Computed values

- the reaction Co(acac)2(g) + 16/3 O3(g) → Co(s) + 10 CO2(g) + 7 H2(g), acac: acetylacetonate: rev-vdW-DF2 (remark: this method missed its lab check, putting depositions too far uphill) electronic reaction energy -37.35 eV, reaction free energy with each gas at 1 bar (200 °C) -44.92 eV, reaction free energy with each gas at 1 bar (300 °C) -46.26 eV, reaction free energy with each gas at 1 bar (400 °C) -47.61 eV
- reaction Ni(acac)2(g) + 12 N2O(g) → Ni(s) + 6 CO2(g) + 4 CO(g) + 7 H2(g) + 12 N2(g), acac: acetylacetonate: rev-vdW-DF2 (remark: this method missed its lab check, putting depositions too far uphill) electronic reaction energy -20.67 eV, reaction free energy with each gas at 1 bar (200 °C) -33.57 eV, reaction free energy with each gas at 1 bar (300 °C) -35.81 eV, reaction free energy with each gas at 1 bar (400 °C) -38.08 eV
- reaction Ru(dmpd)2(g) + 7/6 O2(g) → Ru(s) + 11/6 Hdmpd(g) + 7/6 CO2(g), Hdmpd: 2,4-dimethyl-1,3-pentadiene, dmpd: 2,4-dimethylpentadienyl: RPBE//rev-vdW-DF2 (remark: this method missed its lab check, putting depositions too far uphill) electronic reaction energy -6.10 eV, reaction free energy with each gas at 1 bar (200 °C) -7.07 eV, reaction free energy with each gas at 1 bar (300 °C) -7.28 eV, reaction free energy with each gas at 1 bar (400 °C) -7.48 eV
- reaction of gaseous MoI₄ with 2 Si₂H₆(g) to give solid MoSi₂, 2 SiI₂(g) and 6 H₂(g): optB88-vdW//rev-vdW-DF2 (remark: this method missed its lab check, putting depositions too far uphill) electronic reaction energy -0.61 eV, reaction free energy with each gas at 1 bar (200 °C) -3.49 eV, reaction free energy with each gas at 1 bar (300 °C) -4.03 eV, reaction free energy with each gas at 1 bar (400 °C) -4.57 eV
- reaction TiCpCl3(g) + 7/6 Si3H8(g) → TiSi2(s) + 3/2 SiCl2(g) + 5/2 C2H4(g) + 13/6 H2(g): rev-vdW-DF2 (remark: this method missed its lab check, putting depositions too far uphill) electronic reaction energy 2.18 eV, reaction free energy with each gas at 1 bar (200 °C) -0.20 eV, reaction free energy with each gas at 1 bar (300 °C) -0.70 eV, reaction free energy with each gas at 1 bar (400 °C) -1.20 eV
- W deposition via W(CO)₆(g) + 18/5 CH₃CH(CH₃)OH(g) → W(s) + 24/5 CH₃C(CH₃)O(g) + 12/5 CO₂(g): optB88-vdW//rev-vdW-DF2 (remark: this method missed its lab check, putting depositions too far uphill) electronic reaction energy -0.47 eV, reaction free energy with each gas at 1 bar (200 °C) -2.57 eV, reaction free energy with each gas at 1 bar (300 °C) -2.96 eV, reaction free energy with each gas at 1 bar (400 °C) -3.35 eV
- reaction Rh(MeCp)(chd)(g) + 12 HCOOH(g) → Rh(s) + 24 CO(g) + 39/2 H2(g), chd: 1,3-cyclohexadiene: rev-vdW-DF2 (remark: this method missed its lab check, putting depositions too far uphill) electronic reaction energy 29.35 eV, reaction free energy with each gas at 1 bar (200 °C) 3.98 eV, reaction free energy with each gas at 1 bar (300 °C) -0.25 eV, reaction free energy with each gas at 1 bar (400 °C) -4.50 eV
- reaction Mo(N(CH3)2)4(g) + 12 HCOOH(g) → Mo(s) + 7 CO2(g) + 10 CO(g) + 12 H2(g) + 3 CH4(g) + 4 NH3(g): rev-vdW-DF2 (remark: this method missed its lab check, putting depositions too far uphill) electronic reaction energy 8.59 eV, reaction free energy with each gas at 1 bar (200 °C) -9.04 eV, reaction free energy with each gas at 1 bar (300 °C) -12.06 eV, reaction free energy with each gas at 1 bar (400 °C) -15.09 eV
- reaction ScCp3(g) + SiH3N(CH3)2(g) → ScSi(s) + 3 CpH(g) + CH3NCH2(g) + 1/2 H2(g): optB88-vdW//rev-vdW-DF2 (remark: this method missed its lab check, putting depositions too far uphill) electronic reaction energy 3.07 eV, reaction free energy with each gas at 1 bar (200 °C) 1.14 eV, reaction free energy with each gas at 1 bar (300 °C) 0.76 eV, reaction free energy with each gas at 1 bar (400 °C) 0.39 eV
- the reaction Ta(CH3)3Cl2(g) + H2(g) + NH3(g) → TaN(s) + 3 CH4(g) + 2 HCl(g): rev-vdW-DF2 (remark: this method missed its lab check, putting depositions too far uphill) electronic reaction energy -2.67 eV, reaction free energy with each gas at 1 bar (200 °C) -3.57 eV, reaction free energy with each gas at 1 bar (300 °C) -3.74 eV, reaction free energy with each gas at 1 bar (400 °C) -3.91 eV
- reaction 2 Ni(acac)2(g) + 7/2 [Al(N(CH3)2)3]2(g) + 13/2 H2(g) → Ni2Al3(s) + 4 Al(N(CH3)2)2(acac)(g) + 13 HN(CH3)2(g), acac: acetylacetonate: RPBE//rev-vdW-DF2 (remark: this method missed its lab check, putting depositions too far uphill) electronic reaction energy -6.93 eV, reaction free energy with each gas at 1 bar (200 °C) -11.74 eV, reaction free energy with each gas at 1 bar (300 °C) -12.91 eV, reaction free energy with each gas at 1 bar (400 °C) -14.04 eV
- reaction NiCp(NO)(g) + SiH4(g) → NiSi(s) + 4/5 CpH(g) + CO(g) + 3/5 H2(g) + NH3(g): rev-vdW-DF2 (remark: this method missed its lab check, putting depositions too far uphill) electronic reaction energy -2.85 eV, reaction free energy with each gas at 1 bar (200 °C) -3.68 eV, reaction free energy with each gas at 1 bar (300 °C) -3.87 eV, reaction free energy with each gas at 1 bar (400 °C) -4.07 eV
- reaction Cu(hfac)2(g) + CH3CH(CH3)OH(g) → Cu(s) + 2 Hhfac(g) + CH3C(CH3)O(g), Hhfac: hexafluoroacetylacetone (enol), hfac: hexafluoroacetylacetonate: optB88-vdW//rev-vdW-DF2 (remark: this method missed its lab check, putting depositions too far uphill) electronic reaction energy -0.16 eV, reaction free energy with each gas at 1 bar (200 °C) -1.24 eV, reaction free energy with each gas at 1 bar (300 °C) -1.44 eV, reaction free energy with each gas at 1 bar (400 °C) -1.64 eV